{"formula": "oxygen vacancy near the a-SiO2/a-InGaZnO4 interface (model 2)", "case": "1.3 Å into the amorphous InGaZnO4 from interface 2, total charge +2, reaction: H in the O vacancy + H on a nearby anion → the vacancy + H2", "xc": "HISS + transition-state theory with a kT/h prefactor", "remark": "one path at one site in one model; the reactants have a lower arrangement; not checked against measurements", "base-10 logarithm of the zero-point-corrected forward rate in s⁻¹ at 125 °C": 8.7, "base-10 logarithm of the zero-point-corrected forward rate in s⁻¹ at 400 °C": 10.7}
{"formula": "threefold-coordinated Si atom bonded to two Si and one O, close to the interface of HfO2/SiO2 on Si(001)", "case": "0.6 Å into the Si from interface 1, the upper (001) face of Si against SiO2, total charge 0, reaction: Si-H + HF → Si-F + H2", "xc": "RPBE + transition-state theory with a kT/h prefactor", "remark": "one path at one site in one model; not checked against measurements", "base-10 logarithm of the zero-point-corrected forward rate in s⁻¹ at 125 °C": 6.7, "base-10 logarithm of the zero-point-corrected forward rate in s⁻¹ at 400 °C": 9.5, "log10(k_rev/s⁻¹) with zero-point energy correction at 125 °C": -20.6, "log10(k_rev/s⁻¹) with zero-point energy correction at 400 °C": -6.7}
{"formula": "vacant O site near the boundary between non-crystalline HfO2 and non-crystalline SiO2", "case": "2.0 Å into the amorphous HfO2 from interface 1, total charge +2, reaction: H in the O vacancy + H on a nearby anion → the vacancy + H2", "xc": "HSE06 + transition-state theory with a kT/h prefactor", "remark": "one path at one site in one model; may include a change elsewhere in the stack; not checked against measurements", "base-10 logarithm of the zero-point-corrected forward rate in s⁻¹ at 125 °C": 1.6, "base-10 logarithm of the zero-point-corrected forward rate in s⁻¹ at 400 °C": 6.5}
{"formula": "vacant O site near the interface of orthorhombic-phase Hf0.5Zr0.5O2(100) on amorphous SiO2", "case": "0.6 Å into the amorphous SiO2 from interface 1, total charge +1, reaction: H in the O vacancy → the vacancy + H on a nearby anion", "xc": "r2SCAN + transition-state theory with a kT/h prefactor", "remark": "one path at one site in one model; not checked against measurements", "base-10 logarithm of the zero-point-corrected forward rate in s⁻¹ at 125 °C": -17.4, "base-10 logarithm of the zero-point-corrected forward rate in s⁻¹ at 400 °C": -4.8, "log10(k_rev/s⁻¹) with zero-point energy correction at 125 °C": 8.6, "log10(k_rev/s⁻¹) with zero-point energy correction at 400 °C": 10.6}
{"formula": "host Zn-O bond close to the interface of an amorphous Al2O3 film on amorphous InGaZn4O7", "case": "0.2 Å into the amorphous Al2O3 from interface 1, total charge 0, reaction: Zn-O + H2O → Zn-OH + H-O", "xc": "HISS + transition-state theory with a kT/h prefactor", "remark": "one path at one site in one model; not checked against measurements", "base-10 logarithm of the zero-point-corrected forward rate in s⁻¹ at 125 °C": -4.5, "base-10 logarithm of the zero-point-corrected forward rate in s⁻¹ at 400 °C": 2.8, "log10(k_rev/s⁻¹) with zero-point energy correction at 125 °C": -2.5, "log10(k_rev/s⁻¹) with zero-point energy correction at 400 °C": 4.0}
{"formula": "O₂Si≡Si• centre near the SiO2/Si(110) interface", "case": "1.4 Å into the amorphous SiO2 from interface 1, total charge 0, reaction: Si-H → H in one of that atom's back bonds", "xc": "r2SCAN + transition-state theory with a kT/h prefactor", "remark": "one path at one site in one model; the bonds that change differ from those named; a lower spin state wasn't relaxed; the same calculation in HSE06 missed its lab check", "base-10 logarithm of the zero-point-corrected forward rate in s⁻¹ at 125 °C": -19.5, "base-10 logarithm of the zero-point-corrected forward rate in s⁻¹ at 400 °C": -6.0, "log10(k_rev/s⁻¹) with zero-point energy correction at 125 °C": 2.9, "log10(k_rev/s⁻¹) with zero-point energy correction at 400 °C": 7.2}
{"formula": "near-interface O vacancy in Al2O3/Al0.25Ga0.75N(0001)", "case": "0.8 Å into the amorphous Al2O3 from interface 1, the Ga face, (0001), of Al0.25Ga0.75N against Al2O3, total charge 0, reaction: the O vacancy + H2 → 2 H on its cations", "xc": "r2SCAN + transition-state theory with a kT/h prefactor", "remark": "one path at one site in one model; an end point may not be fully relaxed; more than one step, with one saddle converged; not checked against measurements", "base-10 logarithm of the zero-point-corrected forward rate in s⁻¹ at 125 °C": 7.0, "base-10 logarithm of the zero-point-corrected forward rate in s⁻¹ at 400 °C": 9.7}
{"formula": "Si3≡C• dangling bond near the SiO2/4H-SiC(1-100) interface", "case": "0.2 Å into the 4H-SiC from interface 1, total charge 0, reaction: C• + H2 → C-H + H", "xc": "LC-ωPBE + transition-state theory with a kT/h prefactor", "remark": "one path at one site in one model; the same calculation in HSE06 missed its lab check", "base-10 logarithm of the zero-point-corrected forward rate in s⁻¹ at 125 °C": 6.5, "base-10 logarithm of the zero-point-corrected forward rate in s⁻¹ at 400 °C": 9.3, "log10(k_rev/s⁻¹) with zero-point energy correction at 125 °C": 5.4, "log10(k_rev/s⁻¹) with zero-point energy correction at 400 °C": 8.7}
{"formula": "host Zr-O bond close to the interface of an amorphous ZrO2 film on amorphous SiO2", "case": "2.1 Å into the amorphous ZrO2 from interface 1, total charge 0, reaction: Zr-O + H2O → Zr-OH + H-O", "xc": "RPBE + transition-state theory with a kT/h prefactor", "remark": "one path at one site in one model; the bonds that change differ from those named; an end point may not be fully relaxed; may include a change elsewhere in the stack; more than one step, with one saddle converged; not checked against measurements", "base-10 logarithm of the zero-point-corrected forward rate in s⁻¹ at 125 °C": -6.0, "base-10 logarithm of the zero-point-corrected forward rate in s⁻¹ at 400 °C": 2.0}
{"formula": "vacant O site near the boundary between non-crystalline HfO2 and non-crystalline In2O3", "case": "2.6 Å into the amorphous In2O3 from interface 2, total charge +1, reaction: H in the O vacancy → the vacancy + H on a nearby anion", "xc": "r2SCAN + transition-state theory with a kT/h prefactor", "remark": "one path at one site in one model; may include a change elsewhere in the stack; not checked against measurements", "base-10 logarithm of the zero-point-corrected forward rate in s⁻¹ at 125 °C": -1.5, "base-10 logarithm of the zero-point-corrected forward rate in s⁻¹ at 400 °C": 4.6}
{"formula": "oxygen vacancy near the Si4O5N2/Si(001) interface", "case": "0.3 Å into the amorphous Si4O5N2 from interface 1, total charge 0, reaction: Si-Si + H2 → Si-H + H-Si", "xc": "r2SCAN+rVV10 + transition-state theory with a kT/h prefactor", "remark": "one path at one site in one model; not checked against measurements", "base-10 logarithm of the zero-point-corrected forward rate in s⁻¹ at 125 °C": -4.6, "base-10 logarithm of the zero-point-corrected forward rate in s⁻¹ at 400 °C": 2.8, "log10(k_rev/s⁻¹) with zero-point energy correction at 125 °C": -13.4, "log10(k_rev/s⁻¹) with zero-point energy correction at 400 °C": -2.4}
{"formula": "N dangling bond bonded to two Si, close to the interface of Si3N4 on polar Al0.25Ga0.75N faces", "case": "3.3 Å into the amorphous Si3N4 from interface 2, the N face, (000-1), of Al0.25Ga0.75N against Si3N4, total charge 0, reaction: N• + H2 → N-H + H", "xc": "HISS + transition-state theory with a kT/h prefactor", "remark": "one path at one site in one model; the released atom ends up bonded, not free; an end point may not be fully relaxed; more than one step, with one saddle converged; the reactants have a lower arrangement; not checked against measurements", "base-10 logarithm of the zero-point-corrected forward rate in s⁻¹ at 125 °C": 6.9, "base-10 logarithm of the zero-point-corrected forward rate in s⁻¹ at 400 °C": 9.6}
{"formula": "an N dangling bond (backed by three Ga) near the interface of Al2O3 on GaN(0001)", "case": "1.1 Å into the GaN from interface 2, the N face, (000-1), of GaN against Al2O3, total charge 0, reaction: N-H + H′2 → N-H′ + HH′", "xc": "HSE06 + transition-state theory with a kT/h prefactor", "remark": "one path at one site in one model; not checked against measurements", "base-10 logarithm of the zero-point-corrected forward rate in s⁻¹ at 125 °C": -9.4, "base-10 logarithm of the zero-point-corrected forward rate in s⁻¹ at 400 °C": -0.1, "log10(k_rev/s⁻¹) with zero-point energy correction at 125 °C": -9.4, "log10(k_rev/s⁻¹) with zero-point energy correction at 400 °C": -0.1}
{"formula": "a regular O atom near the interface of amorphous Al2O3 on amorphous In3GaZn2O8", "case": "2.3 Å into the amorphous In3GaZn2O8 from interface 1, total charge +1, reaction: O-H → H on another O, sought towards the channel's middle", "xc": "HISS + transition-state theory with a kT/h prefactor", "remark": "one path at one site in one model; an end point may not be fully relaxed; the reactants have a lower arrangement; not checked against measurements", "base-10 logarithm of the zero-point-corrected forward rate in s⁻¹ at 125 °C": 10.9, "base-10 logarithm of the zero-point-corrected forward rate in s⁻¹ at 400 °C": 11.9}
{"formula": "Si dangling bond bonded to two Si atoms and one Ge atom near the interface of a HfO2/SiO2 gate stack on strained Si0.5Ge0.5(001), Si0.5Ge0.5 at the in-plane lattice constant of Si", "case": "0.6 Å into the Si0.5Ge0.5 from interface 4, the lower (001) face of Si0.5Ge0.5 against SiO2, total charge 0, reaction: Si• + H2 → Si-H + H", "xc": "HSE06 + transition-state theory with a kT/h prefactor", "remark": "one path at one site in one model; the released atom ends up bonded, not free; more than one step, with one saddle converged; this method missed its lab check", "base-10 logarithm of the zero-point-corrected forward rate in s⁻¹ at 125 °C": 2.0, "base-10 logarithm of the zero-point-corrected forward rate in s⁻¹ at 400 °C": 6.7}
{"formula": "an O vacancy near the interface of amorphous HfO2 on amorphous In3GaZn2O8", "case": "0.5 Å into the amorphous In3GaZn2O8 from interface 1, total charge 0, reaction: the O vacancy + H2 → 2 H on its cations", "xc": "r2SCAN + transition-state theory with a kT/h prefactor", "remark": "one path at one site in one model; not checked against measurements", "base-10 logarithm of the zero-point-corrected forward rate in s⁻¹ at 125 °C": 1.9, "base-10 logarithm of the zero-point-corrected forward rate in s⁻¹ at 400 °C": 6.6, "log10(k_rev/s⁻¹) with zero-point energy correction at 125 °C": 1.8, "log10(k_rev/s⁻¹) with zero-point energy correction at 400 °C": 6.6}
{"formula": "vacant O site near the boundary between non-crystalline Al2O3 and non-crystalline InGa3Zn2O8", "case": "2.0 Å into the amorphous Al2O3 from interface 1, total charge +2, reaction: H in the O vacancy + H on a nearby anion → the vacancy + H2", "xc": "HISS + transition-state theory with a kT/h prefactor", "remark": "one path at one site in one model; not checked against measurements", "base-10 logarithm of the zero-point-corrected forward rate in s⁻¹ at 125 °C": -8.7, "base-10 logarithm of the zero-point-corrected forward rate in s⁻¹ at 400 °C": 0.3, "log10(k_rev/s⁻¹) with zero-point energy correction at 125 °C": 5.4, "log10(k_rev/s⁻¹) with zero-point energy correction at 400 °C": 8.7}
{"formula": "O vacancy near the interface between amorphous Al2O3 and bixbyite In2O3(001), Al2O3 on top", "case": "0.0 Å into the bixbyite In2O3 from interface 1, total charge +1, reaction: H in the O vacancy → the vacancy + H on a nearby anion", "xc": "r2SCAN + transition-state theory with a kT/h prefactor", "remark": "one path at one site in one model; not checked against measurements", "base-10 logarithm of the zero-point-corrected forward rate in s⁻¹ at 125 °C": -11.0, "base-10 logarithm of the zero-point-corrected forward rate in s⁻¹ at 400 °C": -1.0}
{"formula": "N3≡Si• dangling bond near the Si3N4/GaN polar-face interfaces", "case": "5.1 Å into the amorphous Si3N4 from interface 2, the N face, (000-1), of GaN against Si3N4, total charge 0, reaction: Si-H + H′2 → Si-H′ + HH′", "xc": "HSE06 + transition-state theory with a kT/h prefactor", "remark": "one path at one site in one model; a route with other bond changes is lower; not checked against measurements", "base-10 logarithm of the zero-point-corrected forward rate in s⁻¹ at 125 °C": -19.9, "base-10 logarithm of the zero-point-corrected forward rate in s⁻¹ at 400 °C": -6.3, "log10(k_rev/s⁻¹) with zero-point energy correction at 125 °C": -19.9, "log10(k_rev/s⁻¹) with zero-point energy correction at 400 °C": -6.3}
{"formula": "Si dangling bond back-bonded to one Ge, one O and one Si near the interface of HfO2/SiO2 on Si0.75Ge0.25(001) pseudomorphically strained to Si", "case": "0.6 Å into the Si0.75Ge0.25 from interface 1, the upper (001) face of Si0.75Ge0.25 against SiO2, total charge 0, reaction: Si-H → bare Si + H in a nearby bond", "xc": "RPBE + transition-state theory with a kT/h prefactor", "remark": "one path at one site in one model; the same calculation in HSE06 missed its lab check", "base-10 logarithm of the zero-point-corrected forward rate in s⁻¹ at 125 °C": -23.3, "base-10 logarithm of the zero-point-corrected forward rate in s⁻¹ at 400 °C": -8.3, "log10(k_rev/s⁻¹) with zero-point energy correction at 125 °C": 3.9, "log10(k_rev/s⁻¹) with zero-point energy correction at 400 °C": 7.8}
{"formula": "O vacancy near the interface of amorphous HfO2 on one-layer MoS2", "case": "1.1 Å into the amorphous HfO2 from interface 1, total charge +2, reaction: H in the O vacancy + H on a nearby anion → the vacancy + H2", "xc": "HISS + transition-state theory with a kT/h prefactor", "remark": "one path at one site in one model; may include a change elsewhere in the stack; the reactants have a lower arrangement; not checked against measurements", "base-10 logarithm of the zero-point-corrected forward rate in s⁻¹ at 125 °C": -1.6, "base-10 logarithm of the zero-point-corrected forward rate in s⁻¹ at 400 °C": 4.6}
{"formula": "N vacancy near the interface of SiO2 on polar GaN surfaces", "case": "1.3 Å into the GaN from interface 1, the Ga face, (0001), of GaN against SiO2, total charge +2, reaction: H in the N vacancy → the vacancy + H on a nearby anion", "xc": "r2SCAN + transition-state theory with a kT/h prefactor", "remark": "one path at one site in one model; not checked against measurements", "base-10 logarithm of the zero-point-corrected forward rate in s⁻¹ at 125 °C": -3.0, "base-10 logarithm of the zero-point-corrected forward rate in s⁻¹ at 400 °C": 3.7, "log10(k_rev/s⁻¹) with zero-point energy correction at 125 °C": -6.5, "log10(k_rev/s⁻¹) with zero-point energy correction at 400 °C": 1.7}
{"formula": "near-interface Ge dangling bond with three Ge back-bonds at GeO2/Ge(001)", "case": "1.5 Å into the Ge from interface 2, total charge +1, reaction: Ge-H + H in a bond of the channel → bare Ge + H2", "xc": "HISS + transition-state theory with a kT/h prefactor", "remark": "one path at one site in one model; an end point may not be fully relaxed; more than one step, with one saddle converged; not checked against measurements", "base-10 logarithm of the zero-point-corrected forward rate in s⁻¹ at 125 °C": 1.5, "base-10 logarithm of the zero-point-corrected forward rate in s⁻¹ at 400 °C": 6.4}
{"formula": "Ga DB (As_2O back-bonded) near Al2O3/GaAs(001) with Ga termination", "case": "0.5 Å into the GaAs from interface 2, the lower cation-terminated (001) face of GaAs against Al2O3, total charge 0, reaction: Ga-H → bare Ga + H on a nearby anion", "xc": "HISS + transition-state theory with a kT/h prefactor", "remark": "one path at one site in one model; not checked against measurements", "base-10 logarithm of the zero-point-corrected forward rate in s⁻¹ at 125 °C": -6.9, "base-10 logarithm of the zero-point-corrected forward rate in s⁻¹ at 400 °C": 1.4}
{"formula": "SiO2 on biaxially strained Si0.75Ge0.25(001) (in-plane lattice constant of Si)", "case": "Si dangling bond (backed by two Si and one Ge, a centre of the Pb family) near the interface, 0.9 Å into the Si0.75Ge0.25 from interface 1, total charge 0, reaction: Si-H → H in one of that atom's back bonds", "xc": "HISS + transition-state theory with a kT/h prefactor", "remark": "one path at one site in one model; the same calculation in HSE06 missed its lab check", "base-10 logarithm of the zero-point-corrected forward rate in s⁻¹ at 125 °C": -11.8, "base-10 logarithm of the zero-point-corrected forward rate in s⁻¹ at 400 °C": -1.5}
{"formula": "N DB with two Si back bonds near the Si3N4/(001) Si interface", "case": "1.6 Å into the amorphous Si3N4 from interface 1, total charge 0, reaction: N• + H2 → N-H + H", "xc": "r2SCAN+rVV10 + transition-state theory with a kT/h prefactor", "remark": "one path at one site in one model; the bonds that change differ from those named; not checked against measurements", "base-10 logarithm of the zero-point-corrected forward rate in s⁻¹ at 125 °C": -1.2, "base-10 logarithm of the zero-point-corrected forward rate in s⁻¹ at 400 °C": 4.8, "log10(k_rev/s⁻¹) with zero-point energy correction at 125 °C": 3.9, "log10(k_rev/s⁻¹) with zero-point energy correction at 400 °C": 7.8}
{"formula": "a regular O atom near the interface of amorphous Al2O3 on amorphous InGaZnO4", "case": "2.4 Å into the amorphous InGaZnO4 from interface 1, total charge +1, reaction: O-H → H on another O, sought towards the channel's middle", "xc": "r2SCAN + transition-state theory with a kT/h prefactor", "remark": "one path at one site in one model; may include a change elsewhere in the stack; an end point may not be fully relaxed; not checked against measurements", "base-10 logarithm of the zero-point-corrected forward rate in s⁻¹ at 125 °C": 10.9, "base-10 logarithm of the zero-point-corrected forward rate in s⁻¹ at 400 °C": 12.0}
{"formula": "oxygen vacancy (V_O) close to the interface of ZnO(11-20) with amorphous Al2O3", "case": "2.3 Å into the ZnO from interface 1, total charge +1, reaction: H in the O vacancy → the vacancy + H on a nearby anion", "xc": "HISS + transition-state theory with a kT/h prefactor", "remark": "one path at one site in one model; not checked against measurements", "base-10 logarithm of the zero-point-corrected forward rate in s⁻¹ at 125 °C": -9.8, "base-10 logarithm of the zero-point-corrected forward rate in s⁻¹ at 400 °C": -0.3}
{"formula": "an O vacancy near the interface of amorphous HfO2 on amorphous InGaZnO4", "case": "6.7 Å into the amorphous InGaZnO4 from interface 2, total charge +2, reaction: H in the O vacancy + H on a nearby anion → the vacancy + H2", "xc": "HISS + transition-state theory with a kT/h prefactor", "remark": "one path at one site in one model; the reactants have a lower arrangement; not checked against measurements", "base-10 logarithm of the zero-point-corrected forward rate in s⁻¹ at 125 °C": -2.4, "base-10 logarithm of the zero-point-corrected forward rate in s⁻¹ at 400 °C": 4.1}
{"formula": "host In-O bond close to the interface of an amorphous HfO2 film on amorphous InGaZn4O7", "case": "0.7 Å into the amorphous InGaZn4O7 from interface 2, total charge 0, reaction: among the atoms of In-O + HF, a step that breaks Ga-F, Zn-O, Zn-O, Zn-O, O-Hf, Hf-O, Hf-O and O-H and forms Zn-F, Zn-O, Zn-O, O-Hf, O-Hf, Hf-O, Hf-O and O-H", "xc": "r2SCAN + transition-state theory with a kT/h prefactor", "remark": "one path at one site in one model; a more direct path may be much lower; an end point may not be fully relaxed; may include a change elsewhere in the stack; more than one step, with one saddle converged; not checked against measurements", "base-10 logarithm of the zero-point-corrected forward rate in s⁻¹ at 125 °C": -0.5, "base-10 logarithm of the zero-point-corrected forward rate in s⁻¹ at 400 °C": 5.2, "log10(k_rev/s⁻¹) with zero-point energy correction at 125 °C": 1.5, "log10(k_rev/s⁻¹) with zero-point energy correction at 400 °C": 6.4}
{"formula": "near-interface Si dangling bond with three Si back-bonds at Al2O3/Si(001)", "case": "0.5 Å into the Si from interface 2, the lower (001) face of Si against Al2O3, total charge 0, reaction: Si• + H2 → Si-H + H", "xc": "HSE06 + transition-state theory with a kT/h prefactor", "remark": "one path at one site in one model; the released atom ends up bonded, not free; this method missed its lab check", "base-10 logarithm of the zero-point-corrected forward rate in s⁻¹ at 125 °C": 1.9, "base-10 logarithm of the zero-point-corrected forward rate in s⁻¹ at 400 °C": 6.6, "log10(k_rev/s⁻¹) with zero-point energy correction at 125 °C": 2.5, "log10(k_rev/s⁻¹) with zero-point energy correction at 400 °C": 7.0}
{"formula": "nitrogen vacancy near the Si2N2O/Si(001) interface", "case": "0.2 Å into the Si from interface 1, total charge +1, reaction: the N vacancy + H2 → 2 H on its cations", "xc": "r2SCAN + transition-state theory with a kT/h prefactor", "remark": "one path at one site in one model; not checked against measurements", "base-10 logarithm of the zero-point-corrected forward rate in s⁻¹ at 125 °C": 0.4, "base-10 logarithm of the zero-point-corrected forward rate in s⁻¹ at 400 °C": 5.7, "log10(k_rev/s⁻¹) with zero-point energy correction at 125 °C": -17.0, "log10(k_rev/s⁻¹) with zero-point energy correction at 400 °C": -4.5}